DFT results

GeS$_{2}$ glass, reaction S-S + CH3OH → S-OCH3 + H-S of one molecule with one S-S bond, one bond, 2.06 Å, low-TS site, attacked S: 1 S, 1 Ge, leaving S: 1 S, 1 Ge, at 100° to the bond by PBE0-D3(BJ) on r²SCAN+rVV10 geometries (remark: barely checked against measurements; a learned potential made the glass; other bonds change too; probably about 0.2 eV too low, to judge by coupled cluster on molecules; the highest of 2 saddles; a higher saddle may lie on the way) -> ΔE‡ (relative to the separated gas molecule and glass) 2.32 eV, E$_{a}$ (from the molecule's lowest state next to the bond) 2.92 eV
orthorhombic antipolar ZrO$_{2}$ (space group No. 61, Pbca) containing barium on 6.25% and tantalum on 12.5% of its cation sites, no applied stress, one SQS realization with cell contents Zr$_{26}$Ta$_{4}$Ba$_{2}$O$_{64}$ by r²SCAN+rVV10 (remark: not checked against measurements) -> smallest of the three pseudocubic lattice parameters 5.061 Å, intermediate pseudocubic lattice constant 5.113 Å, largest of the three pseudocubic cell lengths 5.289 Å
amorphous oxide of In and Ga in the atomic ratio 1:2, O atom (bonded to 1 In and 2 Ga; 3.08 Å from the defect) at interstitial H (charge -1; as H on metal; nearest metals Ga at 1.5 Å, Ga at 2.5 Å, Ga at 3.0 Å, Ga at 3.1 Å and Ga at 3.3 Å) by HSE06 on r²SCAN geometries (remark: such values missed their lab check; a learned potential made the glass; usually not the lowest form at this charge) -> C_Q (e²qQ/h) of ¹⁷O 5.81 MHz
bare Rh(111), band of the symmetric N-H stretch of NH2 bonded to two Rh (2 modes per cell) at the reacting site after the step N2H4 → NH2* + NH2* (N2H4 dissociates at its N-N bond), 1.0 nm² cell by rev-vdW-DF2 (remark: not checked against measurements; the product may have lower forms) -> out-of-plane IR intensity per cell 2.2 km/mol
one oxygen atom introduced into the amorphous Ti$_{42}$C$_{17}$N$_{41}$ structure, mean of the supercells, without zero-point correction by PBEsol on rescaled r²SCAN geometries (remark: not checked against measurements; an unconverged hop may be higher; a cell of the glass isn't fully settled; the settled glass's own saddles weren't calculated, which makes the barrier unsure; for H in metallic glasses such barriers are mostly above the measured ones; a learned potential made the glass) -> overall activation barrier per atom for permeation from triplet O$_{2}$ in the gas phase -0.61 eV
alpha-Al$_{2}$O$_{3}$, substitutional Tc on the Al site (TcAl), net magnetization 2 μB (q = +2), 3 μB (q = +1) by HISS (remark: such barriers missed their lab check, and real ones can be far lower) -> classical hole-capture energy barrier from the crossing of the configuration-coordinate curves, initial charge +1 0.00 eV, E$_{b}$ (Marcus), hole capture, q = +1 0.00 eV
Hf (P63/mmc), Si on Hf's site by DFT (r2SCAN) (remark: not checked against measurements) -> heat of solution of Si from bulk silicon -0.59 eV
Si/Ti-terminated TiSi(210) with one Ti atom 5.1 Å below the surface replaced by C, cell axes ordered b < c < a, C displaced from the lattice site after relaxation by BEEF-vdW on rescaled rev-vdW-DF2 geometries (remark: the same calculation in rev-vdW-DF2 missed its lab check on pure metals) -> substitutional defect formation energy (μ_C from gaseous CH$_{4}$ minus 2 H$_{2}$, μ_Ti from bulk solid Ti) 5.75 eV